DFT results

Q: What does r²SCAN give for Zn₂(SeO₄)(TeO₃) (No. 4)?
A: The mean net atomic charge of Zn from Bader analysis is 1.42 e, the mean net atomic charge of Te from Bader analysis is 2.40 e, the mean net atomic charge of Se from Bader analysis is 2.97 e and the mean net atomic charge of O from Bader analysis is -1.17 e.

Q: What does r²SCAN give for Mn₂AgAu₈ (No. 12)?
A: The mean net atomic charge of Mn from Bader analysis is 1.04 e, the mean net atomic charge of Ag from Bader analysis is 0.28 e and the mean net atomic charge of Au from Bader analysis is -0.29 e.

Task: estimate the r2SCAN+rVV10 result for Mg(SH)I (No. 186).
Answer: mean net atomic charge of Mg from Bader analysis 1.69 e, mean net atomic charge of H from Bader analysis 0.03 e, mean net atomic charge of S from Bader analysis -0.92 e and mean net atomic charge of I from Bader analysis -0.81 e

Q: What does r2SCAN+U give for K3CaNp2O9 (P3m1)?
A: The mean net atomic charge of K from Bader analysis is 0.86 e, the mean net atomic charge of Ca from Bader analysis is 1.61 e, the mean net atomic charge of Np from Bader analysis is 2.87 e and the mean net atomic charge of O from Bader analysis is -1.10 e.

Q: What does r²SCAN give for Pd₃PtAl₃Ge (No. 146)?
A: The mean net atomic charge of Pd from Bader analysis is -1.25 e, the mean net atomic charge of Pt from Bader analysis is -2.29 e, the mean net atomic charge of Al from Bader analysis is 1.94 e and the mean net atomic charge of Ge from Bader analysis is 0.23 e.

Q: What does r²SCAN give for Hf3RuZn2 (P4/mmm)?
A: The mean net atomic charge of Hf from Bader analysis is 1.29 e, the mean net atomic charge of Ru from Bader analysis is -1.74 e and the mean net atomic charge of Zn from Bader analysis is -1.07 e.

Q: What does r²SCAN give for Na₂MgB₄N₄H₂₀ (No. 88)?
A: The mean net atomic charge of Na from Bader analysis is 0.90 e, the mean net atomic charge of Mg from Bader analysis is 1.72 e, the mean net atomic charge of B from Bader analysis is 1.94 e, the mean net atomic charge of N from Bader analysis is -1.54 e and the mean net atomic charge of H from Bader analysis is -0.25 e.

Q: What does r2SCAN+rVV10 give for CaMgBi (I4/mmm)?
A: The mean net atomic charge of Ca from Bader analysis is 1.35 e, the mean net atomic charge of Mg from Bader analysis is 0.95 e and the mean net atomic charge of Bi from Bader analysis is -2.30 e.